scandium gallium nitride (ScGaN2) (P3m1)
functional: DFT (LDA)
remark: doubtful: it includes the strain energy of another functional's geometry
formation energy: -1.29 eV/atom